Calculated properties

Compound	Space group	Case	measured	Functional	Mass density [g/cm^3]	E_coh [eV/atom]
LaPO4	Pnma	no spin	LaPO4 (monazite, P21/c): density 5.08 g/cm³ (calculated from cell)	r²SCAN+rVV10	4.71	6.50